Calculated properties

Calculations on In2HfSiO7 [Cm, No. 8] (+1.6% [001] uniaxial strain, lateral dimensions fixed) with HSE yield an average nearest-neighbor distance of 1.832 Å, a minimum first-shell distance around In of 2.049 Å and a maximum distance from In to its first-shell neighbors of 2.529 Å. Calculations on PbGe2Si5 [Pmm2, No. 25] (+2.4% [001] uniaxial strain, lateral dimensions fixed) with HSE yield a calculated electronic band gap of 0.4 eV. With PET-OMat-S+D3(BJ) (machine-learned potential), we obtain for Se (elemental selenium) [C222_1, No. 20] (-0.5% strain applied along the [100] axis) (remark: doubtful: it relaxed to a cell whose proportions differ from the given one's by over 8%) a strain-induced change in total energy of 0.078 meV per atom and a uniaxial tensile stress (negative in compression) of -0.252 GPa. Calculations on Nb2Ir2GaBi [I-42d, No. 122] with HSE12s yield a θ_D from the mean sound velocity of 313.6 K.